Relaxed structures from a DFT study of these cases:
- a C vacancy with added 3 H near the interface of SiO2 on the polar faces of 4H-SiC
- a C vacancy near the interface of SiO2 on the polar faces of 4H-SiC

They can include metastable forms and reference structures, such as a clean host or a free molecule. Learned potentials proposed many of the starting structures, and made any amorphous part.

A periodic cell (C90H11O63Si120, charge -1), relaxed in r2SCAN:
284
Lattice="11.0972 0 0 -0.4268 11.089 0 -0.8096 0.6209 25.9901" pbc="T T T"
C 4.064 4.636 0.491
C 4.933 1.635 0.629
C 3.174 7.625 0.61
C 10.853 0.108 0.743
C 7.964 1.039 0.716
C 1.887 2.381 0.738
C 0.974 5.3 0.711
C 6.162 6.862 0.68
C 8.28 9.024 0.684
C 2.319 10.559 0.737
C 10.015 3.05 0.765
C 7.036 3.889 0.755
C 9.186 6.066 0.796
C 0.185 8.287 0.783
C 5.306 9.814 0.763
Si 3.626 2.898 1.219
Si 2.756 5.854 1.157
Si 6.599 2.174 1.328
Si 5.742 5.13 1.279
Si 7.857 7.319 1.339
Si 4.881 8.083 1.317
Si 1.896 8.817 1.326
Si 7.037 10.318 1.254
Si 4.036 11.041 1.343
Si 1.461 0.66 1.361
Si 0.606 3.577 1.366
Si 8.74 4.317 1.373
Si -0.223 6.584 1.42
Si 9.986 9.497 1.363
Si 9.636 1.362 1.476
C 3.621 2.899 3.14
C 2.752 5.846 3.105
C 1.47 0.667 3.238
C 6.6 2.15 3.211
C 0.618 3.608 3.24
C 8.738 4.358 3.241
C 5.732 5.112 3.174
C 7.879 7.317 3.218
C 4.883 8.068 3.196
C 1.905 8.804 3.21
C 10.004 9.519 3.242
C 7.04 10.308 3.17
C 4.037 11.033 3.217
C 9.608 1.385 3.307
C -0.22 6.572 3.271
Si 6.177 0.425 3.838
Si 3.186 1.177 3.836
Si 5.314 3.387 3.821
Si 2.338 4.13 3.799
Si 7.44 5.593 3.845
Si 4.452 6.339 3.812
Si 1.498 7.073 3.84
Si 6.595 8.569 3.826
Si 3.609 9.3 3.844
Si 0.214 1.894 3.907
Si 8.308 2.633 3.868
Si 10.446 4.844 3.88
Si 9.584 7.804 3.88
Si 0.622 10.026 3.869
Si 8.73 10.75 3.886
C 6.178 0.413 5.723
C 3.188 1.172 5.731
C 8.314 2.634 5.737
C 5.317 3.38 5.714
C 2.335 4.136 5.699
C 7.443 5.594 5.733
C 4.457 6.339 5.714
C 1.493 7.077 5.733
C 6.594 8.563 5.723
C 3.609 9.291 5.729
C 0.208 1.898 5.779
C 10.443 4.852 5.755
C 9.586 7.809 5.759
C 0.626 10.032 5.761
C 8.729 10.755 5.764
Si 6.608 2.139 6.335
Si 3.602 2.907 6.342
Si 4.04 11.009 6.35
Si 1.49 0.671 6.401
Si 9.586 1.396 6.381
Si 0.639 3.632 6.373
Si 8.729 4.36 6.369
Si 5.732 5.106 6.36
Si 2.762 5.847 6.374
Si -0.216 6.58 6.37
Si 7.867 7.325 6.362
Si 4.888 8.062 6.366
Si 1.911 8.8 6.385
Si 10.015 9.534 6.397
Si 7.02 10.277 6.39
C 6.612 2.129 8.195
C 3.592 2.912 8.218
C 0.643 3.636 8.248
C 8.728 4.355 8.241
C 5.727 5.103 8.243
C -0.214 6.587 8.242
C 7.864 7.33 8.235
C 4.041 11 8.225
C 1.493 0.677 8.288
C 9.585 1.393 8.25
C 2.756 5.848 8.267
C 4.891 8.061 8.258
C 1.914 8.805 8.271
C 10.018 9.54 8.276
C 7.021 10.278 8.277
Si 4.883 1.664 8.725
Si 9.162 6.108 8.835
Si 7.88 0.916 8.921
Si 1.912 2.415 8.927
Si 10.038 3.11 8.854
Si 6.99 3.84 8.855
Si 4.026 4.613 8.921
Si 1.051 5.353 8.911
Si 6.166 6.823 8.898
Si 3.191 7.571 8.919
Si 0.206 8.307 8.905
Si 8.304 9.044 8.909
Si 5.316 9.784 8.927
Si 2.355 10.533 8.929
Si -0.65 11.271 8.915
H 4.932 1.639 10.188
C 10.039 3.099 10.713
C 6.974 3.784 10.702
C 9.159 6.103 10.683
C 7.918 0.898 10.824
C 1.875 2.446 10.827
C 4.005 4.648 10.822
C 1.043 5.356 10.818
C 6.171 6.801 10.793
C 3.194 7.582 10.822
C 0.209 8.303 10.792
C 8.314 9.031 10.8
C 5.337 9.75 10.823
C 2.388 10.539 10.811
C -0.635 11.275 10.804
Si 8.705 4.329 11.121
Si 1.517 0.687 11.41
Si 5.766 5.051 11.396
Si -0.26 6.57 11.4
Si 7.884 7.287 11.395
Si 1.922 8.829 11.423
Si 10.029 9.546 11.401
Si 7.034 10.269 11.44
Si 9.602 1.421 11.455
Si 0.584 3.637 11.458
Si 2.752 5.867 11.459
Si 4.908 8.05 11.468
H 3.941 1.418 11.566
Si 6.579 2.039 11.581
H 5.089 2.616 11.573
Si 3.53 2.977 11.621
Si 4.142 11.034 11.601
C 8.736 4.332 12.849
C 1.5 0.687 13.277
C 5.813 5.065 13.291
C -0.282 6.543 13.303
C 7.904 7.268 13.295
C 1.886 8.804 13.304
C 10.027 9.562 13.274
C 7.03 10.272 13.337
C 9.601 1.451 13.438
C 0.561 3.637 13.419
C 2.774 5.867 13.374
C 4.922 8.044 13.419
C 6.67 2.165 13.523
C 4.03 10.941 13.522
C 3.553 2.96 13.585
Si 7.64 5.435 13.817
Si 8.377 2.881 13.937
Si 10.198 4.806 13.862
Si 4.55 6.291 13.933
Si 1.421 7.087 13.905
Si 9.599 7.819 13.856
Si 0.63 10.053 13.893
Si 8.737 10.779 13.937
Si 6.183 0.41 14.02
Si 3.179 1.149 14.006
Si 0.236 1.879 13.994
Si 5.357 3.405 14.016
Si 6.664 8.522 13.969
Si 2.226 4.215 14.093
Si 3.561 9.205 14.072
C 8.759 4.439 15.176
H 1.261 7.16 15.354
O 9.54 7.951 15.493
O 0.669 10.217 15.547
O 2.955 1.028 15.643
O 4.758 6.164 15.576
O 6.985 8.559 15.61
O 8.738 10.52 15.576
O 5.671 11.433 15.648
O 0.425 1.665 15.666
O 5.532 3.641 15.653
O 1.917 4.531 15.702
O 3.31 8.891 15.686
Si 8.482 9.009 16.137
Si 1.522 0.55 16.237
H 8.757 4.505 16.261
Si 5.161 4.927 16.552
H 10.393 1.757 17.083
Si 2.365 5.138 17.136
Si 6.225 0.727 17.185
O 2.41 6.751 17.178
Si 3.07 8.235 17.15
O 7.438 1.783 17.343
O 3.848 4.565 17.431
O 6.236 5.315 17.697
O 8.73 8.957 17.713
O 4.881 1.448 17.764
O 4.537 8.171 17.823
O 1.2 11.513 17.845
O 10.018 1.556 17.954
O 6.078 10.412 17.964
O 2.098 9.12 18.103
Si 8.604 2.163 18.388
O 1.478 4.567 18.368
O 8.708 3.784 18.531
O 8.938 6.488 18.722
Si 5.561 9.056 18.686
Si 8.376 7.994 18.954
Si 1.469 10.342 18.954
O 6.767 8.061 19.099
Si 4.554 2.208 19.158
O 2.99 2.586 19.309
Si 5.865 5.043 19.286
O 5.479 3.482 19.433
Si 8.689 5.081 19.499
Si 1.877 3.686 19.678
O 0.053 10.027 19.659
O 8.169 1.459 19.784
H 4.814 5.922 19.79
O 4.81 9.522 20.029
O 0.524 2.98 20.232
O 7.218 5.228 20.163
O 2.484 10.693 20.195
O 4.976 1.152 20.303
O 9.04 8.599 20.287
O 9.797 4.87 20.652
Si 4.04 10.764 20.692
Si 10.085 9.702 20.823
O 2.432 4.638 20.901
Si 8.665 1.174 21.285
Si -0.525 3.606 21.31
O 9.252 10.996 21.329
O 9.507 2.486 21.747
O 1.05 6.704 21.746
O -0.231 9.036 22.078
O 7.343 0.933 22.21
Si 1.645 5.254 22.182
O 4.501 10.678 22.245
O 0.398 4.233 22.512
Si 0.193 7.643 22.75
Si 5.618 11.53 23.07
O 9.963 6.801 23.189
O 2.525 5.53 23.512
O 5.23 1.587 23.833
O 1.141 7.918 24.04
O 8.835 4.461 24.083
O 4.091 3.704 24.204
O 2.624 1.579 24.346
O 9.778 2.036 24.308
O 5.082 5.989 24.295
O 3.937 8.18 24.252
O 6.678 8.25 24.258
O 2.388 10.113 24.316
O 8.708 10.379 24.315
O 6.161 10.656 24.304
O 0.001 11.235 24.314
Si 9.59 5.879 24.458
Si 3.678 5.182 24.601
Si 4.071 2.211 24.74
Si 5.324 7.513 24.805
Si 2.444 8.56 24.754
Si 7.319 9.671 24.824
Si 1.501 11.317 24.887
Si 9.636 11.626 24.873
Si 8.804 3.123 25.031
O 7.454 2.138 25.305
O -0.093 5.668 25.269
O 8.546 6.766 25.336
H 0.995 3.014 25.633
H 6.259 4.5 25.651
H -0.647 8.861 25.678
H 4.464 10.444 25.661

A periodic cell (C90H11O63Si120, charge -3), relaxed in r2SCAN:
284
Lattice="11.0972 0 0 -0.4268 11.089 0 -0.8096 0.6209 25.9901" pbc="T T T"
C 4.066 4.623 0.491
C 4.938 1.623 0.629
C 3.177 7.617 0.614
C 10.859 0.097 0.746
C 7.967 1.035 0.724
C 1.897 2.373 0.742
C 0.981 5.289 0.719
C 6.169 6.848 0.683
C 8.284 9.015 0.684
C 2.323 10.551 0.743
C 10.02 3.044 0.764
C 7.039 3.88 0.757
C 9.189 6.052 0.798
C 0.19 8.276 0.785
C 5.311 9.803 0.77
Si 3.636 2.885 1.235
Si 2.768 5.843 1.171
Si 6.597 2.169 1.34
Si 5.742 5.113 1.293
Si 7.863 7.308 1.346
Si 4.887 8.068 1.33
Si 1.899 8.808 1.332
Si 7.043 10.308 1.27
Si 1.466 0.655 1.376
Si 0.613 3.56 1.379
Si 8.743 4.306 1.374
Si -0.221 6.575 1.429
Si 9.991 9.486 1.372
Si 4.039 11.034 1.353
Si 9.646 1.353 1.486
C 2.759 5.825 3.11
C 1.479 0.65 3.249
C 6.601 2.133 3.217
C 3.623 2.882 3.155
C 0.624 3.593 3.245
C 8.744 4.342 3.243
C 5.738 5.093 3.182
C 7.884 7.302 3.222
C 4.886 8.053 3.201
C 1.912 8.786 3.214
C 10.01 9.509 3.248
C 7.045 10.291 3.176
C 4.044 11.02 3.224
C 9.609 1.376 3.313
C -0.216 6.56 3.275
Si 5.316 3.367 3.829
Si 2.341 4.11 3.819
Si 7.444 5.577 3.848
Si 4.456 6.319 3.806
Si 1.506 7.049 3.848
Si 6.597 8.554 3.824
Si 6.184 0.407 3.851
Si 3.192 1.159 3.852
Si 0.218 1.88 3.905
Si 8.308 2.613 3.88
Si 10.457 4.828 3.884
Si 9.59 7.79 3.878
Si 3.617 9.285 3.852
Si 0.63 10.011 3.875
Si 8.735 10.742 3.884
C 6.183 0.39 5.734
C 8.313 2.614 5.749
C 5.322 3.35 5.726
C 2.35 4.1 5.722
C 7.45 5.572 5.736
C 4.462 6.305 5.707
C 1.503 7.05 5.74
C 6.603 8.538 5.719
C 3.617 9.266 5.733
C 3.198 1.142 5.751
C 0.214 1.877 5.781
C 10.452 4.832 5.758
C 9.595 7.788 5.761
C 0.635 10.008 5.767
C 8.742 10.736 5.761
Si 4.893 8.026 6.347
Si 1.495 0.652 6.409
Si 9.591 1.38 6.383
Si 6.601 2.113 6.369
Si 3.621 2.866 6.39
Si 0.649 3.61 6.382
Si 8.738 4.34 6.369
Si 5.735 5.076 6.36
Si 2.771 5.815 6.382
Si -0.205 6.559 6.372
Si 7.874 7.304 6.36
Si 1.922 8.777 6.39
Si 10.025 9.515 6.396
Si 7.034 10.258 6.376
Si 4.052 10.987 6.384
C 6.595 2.102 8.226
C 8.739 4.346 8.242
C 5.732 5.072 8.241
C -0.202 6.574 8.247
C 7.872 7.312 8.237
C 4.899 8.007 8.226
C 1.493 0.663 8.294
C 9.587 1.383 8.253
C 3.611 2.865 8.273
C 0.648 3.618 8.257
C 2.769 5.819 8.281
C 1.922 8.787 8.283
C 10.028 9.526 8.279
C 7.044 10.261 8.253
C 4.056 10.956 8.259
Si 9.174 6.099 8.835
Si 7.871 0.913 8.912
Si 10.042 3.103 8.858
Si 7.004 3.825 8.851
Si 4.037 4.568 8.939
Si 1.061 5.335 8.917
Si 6.173 6.785 8.887
Si 3.201 7.548 8.917
Si 0.217 8.297 8.909
Si 8.314 9.033 8.899
Si 5.35 9.716 8.856
Si 2.353 10.522 8.941
Si -0.653 11.264 8.915
Si 4.872 1.595 8.952
Si 1.92 2.398 8.956
H 5.386 2.201 10.392
C 10.036 3.115 10.72
C 7.043 3.876 10.7
C 9.189 6.134 10.685
C 5.479 9.568 10.713
C 7.874 0.937 10.82
C 4.031 4.572 10.845
C 1.049 5.356 10.83
C 6.188 6.758 10.786
C 3.202 7.569 10.827
C 0.219 8.314 10.799
C 8.323 9.038 10.794
C 2.282 10.562 10.822
C -0.69 11.287 10.806
C 1.851 2.448 10.851
H 4.646 10.179 11.032
Si 8.744 4.378 11.131
Si 1.433 0.713 11.442
Si 9.565 1.444 11.449
Si 5.774 5.034 11.404
Si -0.244 6.587 11.406
Si 7.889 7.293 11.385
Si 4.934 7.973 11.449
Si 1.92 8.841 11.432
Si 10.027 9.551 11.399
Si 7.046 10.281 11.421
H 5.594 0.819 11.458
Si 6.582 2.217 11.51
Si 0.582 3.64 11.472
Si 2.769 5.827 11.463
Si 4.089 0.559 11.602
Si 3.576 2.831 11.653
C 8.734 4.364 12.861
C 1.435 0.709 13.316
C 5.803 5.095 13.298
C -0.288 6.564 13.313
C 7.891 7.292 13.289
C 1.867 8.831 13.31
C 10.001 9.582 13.277
C 6.995 10.3 13.319
C 9.561 1.478 13.434
C 0.538 3.656 13.443
C 2.762 5.887 13.38
C 4.905 8.073 13.399
C 6.63 2.209 13.473
C 3.967 11.04 13.485
C 3.522 3 13.631
Si 7.623 5.463 13.821
Si 9.585 7.839 13.846
Si 8.343 2.904 13.928
Si 10.187 4.83 13.883
Si 4.534 6.319 13.925
Si 1.416 7.111 13.905
Si 6.642 8.549 13.949
Si 0.598 10.076 13.905
Si 8.704 10.806 13.923
Si 6.135 0.453 13.967
Si 3.121 1.203 14.028
Si 0.186 1.901 14.009
Si 5.323 3.434 13.998
Si 3.549 9.273 14.015
Si 2.208 4.24 14.1
C 8.729 4.464 15.186
H 1.259 7.19 15.354
O 9.519 7.968 15.489
O 6.07 0.406 15.607
O 5.532 3.666 15.65
O 4.746 6.198 15.574
O 6.963 8.582 15.599
O 0.639 10.223 15.57
O 8.707 10.542 15.569
O 2.893 1.073 15.677
O 0.354 1.676 15.693
O 1.889 4.573 15.716
O 3.323 8.963 15.654
Si 8.46 9.028 16.119
Si 1.468 0.57 16.247
H 8.711 4.524 16.271
Si 5.155 4.954 16.534
Si 6.203 0.763 17.146
H 10.357 1.754 17.073
Si 2.361 5.19 17.128
Si 3.075 8.289 17.105
O 2.416 6.804 17.165
O 7.41 1.819 17.34
O 3.842 4.606 17.427
O 6.226 5.346 17.689
O 8.715 8.975 17.701
O 4.861 1.465 17.755
O 4.538 8.207 17.789
O 1.573 0.446 17.863
O 6.074 10.445 17.919
O 9.989 1.576 17.955
O 2.115 9.166 18.083
Si 8.576 2.179 18.389
O 1.481 4.639 18.379
O 8.682 3.799 18.552
O 8.914 6.505 18.723
Si 5.554 9.097 18.65
Si 8.358 8.017 18.941
Si 1.458 10.36 18.949
Si 4.532 2.236 19.141
O 6.75 8.098 19.087
O 2.968 2.619 19.283
Si 5.842 5.071 19.269
O 5.46 3.509 19.417
Si 8.662 5.103 19.508
Si 1.868 3.728 19.668
O 0.054 10.003 19.661
O 8.147 1.465 19.783
H 4.79 5.948 19.775
O 4.798 9.572 19.987
O 0.506 3.026 20.207
O 7.187 5.258 20.161
O 2.468 10.718 20.194
O 4.945 1.192 20.301
O 9.02 8.614 20.279
O 9.768 4.895 20.664
Si 4.028 10.796 20.681
Si 10.078 9.701 20.825
O 2.436 4.647 20.908
Si 8.659 1.181 21.281
Si -0.538 3.63 21.304
O 9.254 11.008 21.313
O 9.504 2.496 21.727
O 1.048 6.706 21.748
O -0.249 9.027 22.079
O 7.34 0.939 22.205
Si 1.647 5.259 22.192
O 4.507 10.688 22.225
O 0.394 4.238 22.503
Si 0.191 7.641 22.762
Si 5.617 11.531 23.075
O 9.964 6.793 23.192
O 2.525 5.525 23.517
O 5.223 1.585 23.828
O 1.148 7.921 24.036
O 8.854 4.449 24.073
O 4.083 3.695 24.193
O 2.623 1.57 24.341
O 9.772 2.022 24.301
O 5.076 5.984 24.288
O 3.94 8.178 24.255
O 6.673 8.245 24.254
O 2.39 10.11 24.311
O 8.705 10.375 24.308
O 6.162 10.645 24.29
O 0.004 11.227 24.316
Si 9.596 5.869 24.468
Si 3.677 5.171 24.617
Si 4.066 2.205 24.752
Si 5.324 7.504 24.817
Si 2.448 8.559 24.77
Si 7.319 9.664 24.832
Si 1.503 11.309 24.901
Si 9.638 11.617 24.885
Si 8.807 3.116 25.039
O 7.454 2.136 25.303
O -0.085 5.669 25.269
O 8.547 6.757 25.333
H 1.006 3.008 25.637
H 6.264 4.487 25.654
H -0.644 8.85 25.681
H 4.467 10.436 25.669

A periodic cell (C90H11O63Si120, charge -3), relaxed in r2SCAN:
284
Lattice="11.0972 0 0 -0.4268 11.089 0 -0.8096 0.6209 25.9901" pbc="T T T"
C 4.054 4.65 0.483
C 4.927 1.65 0.629
C 3.164 7.646 0.611
C 10.847 0.124 0.749
C 7.954 1.062 0.724
C 1.883 2.4 0.734
C 0.969 5.315 0.716
C 6.158 6.879 0.68
C 8.272 9.043 0.69
C 2.31 10.579 0.742
C 10.004 3.07 0.763
C 7.022 3.908 0.761
C 9.176 6.08 0.797
C 0.175 8.307 0.784
C 5.296 9.832 0.773
Si 3.62 2.914 1.223
Si 2.757 5.872 1.168
Si 6.586 2.195 1.341
Si 5.728 5.149 1.292
Si 7.849 7.338 1.346
Si 4.875 8.095 1.331
Si 1.887 8.836 1.328
Si 7.029 10.335 1.274
Si 1.454 0.685 1.374
Si 0.6 3.587 1.374
Si 8.728 4.333 1.374
Si -0.233 6.603 1.424
Si 9.977 9.516 1.376
Si 4.027 11.063 1.356
Si 9.632 1.379 1.488
C 3.614 2.918 3.146
C 2.749 5.863 3.106
C 1.47 0.685 3.248
C 6.589 2.166 3.218
C 0.613 3.623 3.241
C 8.735 4.372 3.241
C 5.729 5.13 3.182
C 7.871 7.337 3.223
C 4.875 8.092 3.204
C 1.902 8.823 3.21
C 7.032 10.324 3.182
C 4.033 11.056 3.226
C 9.596 1.404 3.315
C -0.23 6.59 3.268
C 10 9.54 3.251
Si 3.184 1.197 3.849
Si 5.309 3.405 3.828
Si 2.332 4.15 3.805
Si 7.441 5.61 3.842
Si 4.447 6.362 3.803
Si 1.491 7.088 3.832
Si 6.584 8.593 3.83
Si 6.173 0.442 3.856
Si 0.207 1.912 3.904
Si 8.299 2.645 3.88
Si 10.447 4.859 3.881
Si 9.581 7.821 3.878
Si 3.607 9.325 3.858
Si 0.621 10.046 3.875
Si 8.721 10.773 3.891
C 6.176 0.435 5.742
C 3.192 1.197 5.748
C 8.312 2.651 5.75
C 5.321 3.402 5.722
C 2.344 4.153 5.703
C 7.458 5.616 5.727
C 4.462 6.366 5.709
C 1.49 7.101 5.72
C 6.598 8.583 5.73
C 3.609 9.321 5.744
C 0.211 1.914 5.78
C 10.45 4.867 5.756
C 9.59 7.827 5.76
C 0.626 10.051 5.764
C 8.73 10.773 5.772
Si 5.745 5.132 6.339
Si 1.493 0.689 6.406
Si 9.588 1.415 6.384
Si 6.595 2.158 6.37
Si 3.616 2.925 6.377
Si 0.65 3.646 6.375
Si 8.737 4.374 6.368
Si 2.758 5.874 6.351
Si -0.211 6.595 6.365
Si 7.872 7.345 6.36
Si 4.888 8.09 6.369
Si 1.91 8.82 6.383
Si 10.016 9.552 6.399
Si 7.016 10.299 6.401
Si 4.041 11.045 6.395
C 6.586 2.147 8.227
C 8.739 4.368 8.243
C 5.751 5.142 8.209
C 2.746 5.891 8.232
C -0.212 6.595 8.242
C 7.871 7.35 8.236
C 1.49 0.688 8.292
C 9.587 1.406 8.255
C 3.602 2.95 8.252
C 0.654 3.64 8.255
C 4.889 8.09 8.266
C 1.901 8.822 8.271
C 10.015 9.55 8.283
C 7.015 10.3 8.292
C 4.028 11.035 8.274
Si 6.992 3.857 8.835
Si 4.041 4.687 8.84
Si 9.165 6.119 8.831
Si 7.876 0.943 8.928
Si 1.933 2.415 8.945
Si 10.052 3.118 8.855
Si 1.062 5.357 8.899
Si 6.171 6.854 8.887
Si 3.182 7.601 8.91
Si 0.2 8.312 8.906
Si 8.297 9.064 8.911
Si 5.298 9.822 8.941
Si 2.34 10.541 8.945
Si -0.651 11.28 8.918
Si 4.846 1.69 8.961
H 5.637 1.45 10.426
C 10.076 3.093 10.719
C 7 3.831 10.688
C 4.074 4.875 10.694
C 9.162 6.103 10.682
C 7.961 0.909 10.84
C 1.896 2.365 10.845
C 1.066 5.338 10.816
C 6.179 6.85 10.788
C 3.177 7.621 10.822
C 0.181 8.275 10.798
C 8.291 9.041 10.804
C 5.292 9.823 10.844
C 2.295 10.483 10.825
C -0.655 11.248 10.809
H 3.708 3.9 10.982
Si 8.736 4.331 11.115
Si 1.471 0.633 11.446
Si 5.795 5.099 11.375
Si 2.757 5.914 11.439
Si -0.26 6.544 11.396
Si 7.886 7.299 11.389
Si 1.876 8.803 11.439
Si 10.007 9.529 11.402
Si 7.014 10.297 11.445
Si 9.626 1.412 11.46
Si 6.638 2.097 11.505
H 5.031 2.752 11.473
Si 0.642 3.599 11.468
Si 4.895 8.089 11.465
Si 3.639 2.151 11.625
Si 3.963 11.047 11.62
C 8.746 4.307 12.845
C 1.462 0.626 13.322
C 5.81 5.035 13.27
C -0.285 6.506 13.305
C 7.897 7.244 13.295
C 1.868 8.754 13.329
C 10.009 9.527 13.28
C 7.024 10.251 13.341
C 9.599 1.43 13.449
C 0.575 3.596 13.428
C 2.787 5.821 13.35
C 4.917 8.014 13.421
C 6.656 2.139 13.459
C 4.013 10.87 13.548
C 3.577 2.84 13.576
Si 7.637 5.404 13.805
Si 8.365 2.85 13.918
Si 10.207 4.768 13.864
Si 4.553 6.255 13.912
Si 1.422 7.025 13.906
Si 9.592 7.784 13.852
Si 0.605 10.002 13.921
Si 8.728 10.757 13.933
Si 6.163 0.383 13.98
Si 3.165 1.071 14.023
Si 0.23 1.84 14.015
Si 5.341 3.358 13.972
Si 2.276 4.135 14.034
Si 6.656 8.501 13.964
Si 3.552 9.155 14.082
C 8.752 4.411 15.17
H 1.27 7.071 15.358
O 9.534 7.918 15.495
O 6.104 0.379 15.62
O 5.546 3.603 15.62
O 4.762 6.127 15.564
O 6.982 8.538 15.614
O 0.632 10.155 15.584
O 8.734 10.499 15.579
O 2.944 0.939 15.675
O 0.417 1.628 15.698
O 1.99 4.464 15.666
O 3.301 8.842 15.702
Si 8.482 8.986 16.127
Si 1.504 0.493 16.251
H 8.74 4.473 16.256
Si 5.178 4.881 16.521
H 10.396 1.711 17.086
Si 2.394 5.077 17.101
Si 6.216 0.723 17.159
O 2.422 6.693 17.184
Si 3.062 8.183 17.156
O 7.433 1.768 17.352
O 3.879 4.523 17.431
O 6.255 5.268 17.673
O 8.739 8.942 17.708
O 4.878 1.444 17.755
O 4.527 8.135 17.84
O 6.053 10.395 17.93
O 1.189 11.464 17.866
O 10.014 1.529 17.961
O 2.086 9.059 18.121
O 1.489 4.511 18.328
Si 8.604 2.142 18.39
O 8.717 3.764 18.534
O 8.943 6.472 18.719
Si 5.559 9.04 18.669
Si 8.379 7.98 18.945
Si 1.469 10.293 18.964
O 6.77 8.048 19.077
Si 4.554 2.189 19.154
O 2.99 2.562 19.323
Si 5.866 5.018 19.258
O 5.479 3.461 19.444
Si 8.689 5.065 19.494
Si 1.874 3.668 19.663
H 4.818 5.907 19.75
O 0.054 9.989 19.675
O 8.163 1.447 19.788
O 4.832 9.507 20.026
O 7.213 5.215 20.145
O 0.519 2.971 20.221
O 2.493 10.649 20.198
O 4.976 1.126 20.29
O 9.031 8.579 20.287
O 9.792 4.857 20.652
Si 4.049 10.739 20.693
Si 10.075 9.68 20.834
O 2.419 4.642 20.873
Si 8.659 1.161 21.291
Si -0.524 3.595 21.309
O 9.24 10.979 21.32
O 9.512 2.47 21.739
O 1.04 6.697 21.741
O -0.244 9.024 22.09
O 7.333 0.932 22.208
Si 1.647 5.25 22.173
O 4.511 10.663 22.243
O 0.407 4.219 22.5
Si 0.193 7.633 22.763
Si 5.609 11.534 23.08
O 9.959 6.796 23.187
O 2.533 5.522 23.492
O 5.203 1.593 23.811
O 1.154 7.914 24.033
O 8.834 4.468 24.07
O 4.104 3.717 24.199
O 2.615 1.596 24.342
O 9.754 2.045 24.308
O 5.07 6.014 24.283
O 3.932 8.208 24.253
O 6.666 8.274 24.252
O 2.365 10.13 24.304
O 8.696 10.398 24.31
O 6.154 10.675 24.314
O -0.009 11.26 24.314
Si 9.581 5.884 24.468
Si 3.677 5.191 24.609
Si 4.063 2.225 24.75
Si 5.315 7.534 24.815
Si 2.438 8.582 24.768
Si 7.312 9.688 24.839
Si 1.49 11.336 24.899
Si 9.626 11.642 24.888
Si 8.786 3.139 25.04
O 7.432 2.164 25.303
O -0.099 5.684 25.266
O 8.534 6.778 25.33
H 0.988 3.032 25.63
H 6.246 4.513 25.657
H -0.662 8.886 25.68
H 4.452 10.466 25.672
